DFT results

Crystal & System & Functional & Remark & Log10 of the rate constant of the reaction from the adsorbed state in s⁻¹ (250 °C) \\
\hline
a-Al$_2$O$_3$ with a surface OH coverage of 7.2 per nm² & reaction [C2H3O2]* + AlMe2(OiPr) → Me* + [C2H3O2]AlMe(OiPr)* (AlMe2(OiPr) = isopropoxodimethylaluminium) at a full inhibitor layer of acetic acid (bound by AcOH + OH* → C2H3O2* + H2O; 5.4 per nm²), less one molecule per cell,, 1.11 nm² cell, gas at 10 Pa & transition-state theory on rev-vdW-DF2//r2SCAN+rVV10 & not checked against measurements; an unconfirmed saddle; one patch of a glass that a learned potential made; the reference layer relaxed to a lower form; the slab has a lower form; with estimated vibrations & -6.2 \\
a-HfO$_2$ with a surface OH coverage of 6.7 per nm² & reaction SiH3Me → SiH2Me* + H* (SiH3Me = methylsilane), 1.19 nm² cell, gas at 10 Pa & transition-state theory on HSE06-D3(BJ)//r2SCAN+rVV10 & r2SCAN+rVV10 missed its lab check on sticking probabilities; one patch of a glass that a learned potential made; with estimated vibrations & 3.8 \\
amorphous Si3N4 with 4.3 NH2 and 4.3 NH per nm² & reaction [C2H3O2]* + HfCl4 → Cl* + [C2H3O2]HfCl3 at a full inhibitor layer of acetic acid (bound by AcOH + NH2* → C2H3O2* + NH3; 4.3 per nm²), 1.16 nm² cell, gas at 10 Pa & transition-state theory on rev-vdW-DF2//r2SCAN+rVV10 & not checked against measurements; its edge-sharing tetrahedra may be unusually reactive; one patch of a glass that a learned potential made; the slab has a lower form; with estimated vibrations & -13.2 \\
clean Ru(0001) surface & reaction [C6H17N2Si]* + Hf(NEtMe)4 → NEtMe* + [C6H17N2Si]Hf(NEtMe)3* (Hf(NEtMe)4 = tetrakis(ethylmethylamido)hafnium) at a full inhibitor layer of bis(dimethylamino)dimethylsilane (bound by SiMe2(NMe2)2 → SiC6H17N2* + ½ H2; 1.9 per nm²), 1.57 nm² cell, gas at 10 Pa & transition-state theory on optB88-vdW//r2SCAN+rVV10 & not checked against measurements; from a constrained structure, not a true saddle; with estimated vibrations & -20.1 \\